Simulation summary

gas-phase ion-pair formation e⁻ + GeCl2(NMe2)2 → GeCl2(NMe2)⁻ + NMe2⁺ + e⁻; B2GP-PLYP-D3(BJ)//ωB97X-D3(BJ) (remark: not checked against measurements; a ground state's spin is unsure; the ion is taken intact, though it has a lower isomer); thermochemical threshold at 0 K 8.88 eV